DFT results

Q: What does HSE06 give for Cu3NbSeS3 (space group R3m)?
A: The computed band-gap energy is 2.5 eV.

Task: estimate the PBE result for a VPtNi(110) slab (space group Pmmm) (film thickness 8.5 Å).
Answer: WF 4.8 eV

Task: estimate the PBEsol result for the (11-20) surface of MgZnO2 (space group R-3m) (9.0 Å film).
Answer: surface energy γ 1.9 J m-2

Task: estimate the LAK result for a two-dimensional (2D) nanosheet of GeCrTe3.
Answer: ionization potential 5.0 eV

Task: estimate the PBE+D3(BJ) result for the neutral Si(In) defect in thortveitite-type In2Si2O7 (pure-element reservoirs, 33-atom supercell) (remark: doubtful: it includes the strain energy of another functional's geometry).
Answer: E_f 0.2 eV

Task: estimate the r²SCAN result for the Al(Si) defect (next to 4 Ge, 2 Si, 4 Ti and 2 W) in WTi3Si3Ge (space group Pm) (8.33% Al-doped).
Answer: lattice parameter a 4.890 angstrom, cell parameter along the b axis 3.003 angstrom, cell length c 8.224 angstrom, mean dopant–neighbour distance over the 12 closest atoms 2.791 angstrom and volume change per atom 0.386 %

Task: estimate the PBE+D3(BJ) result for the P(Se) defect (site 4 of 4) in NbWSe4 (space group P-3m1) (on 1 of 24 sublattice sites).
Answer: ΔE_sub 1.4 eV

Task: estimate the rev-vdW-DF2 result for a two-dimensional (2D) nanosheet of 2H-TaS2 (N = 4 layers).
Answer: cleaving energy 0.4 J m-2

Q: What does PBEsol give for Sc5MnAl2C2 (space group I4/mmm)?
A: The mean atomic volume is 17 Å^3/atom.

Q: What does SevenNet-0 (machine-learned potential) give for Na3Y3Se5S (space group Cm)?
A: The formation energy is -1.7 eV/atom.

Q: What does HSE06+D3(BJ) give for the (11-20) surface of Cd2SeTe (space group P3m1) (4.4 Å film)?
A: The conduction band minimum below the vacuum level is 3.1 eV.

Q: What does WC give for the neutral Rb(Cs) defect in CsRbH2 (space group R-3m) (pure-element reservoirs, 28-atom supercell) (remark: doubtful: it includes the strain energy of another functional's geometry)?
A: The E_f is 0.1 eV.

Task: estimate the rev-vdW-DF2 result for the Bi(Si) defect in epsilon-FeSi-type NiSi (25% Bi-doped).
Answer: D(E) averaged from about 0.4 eV below to about 0.4 eV above EF 0.458 states/eV per atom

Task: estimate the PBEsol result for Hg substituting for Cd in CdO (space group Fm-3m) (1 in 16).
Answer: ΔE_sub 1.8 eV

Q: What does SCAN give for a MgC2(001) slab (space group I4/mmm) (film thickness 8.4 Å)?
A: The ionization potential is 7.1 eV.

Q: What does LDA give for a sheet of Janus PtSSe (space group P3m1) (2 layers)?
A: The computed band-gap energy is 0.3 eV.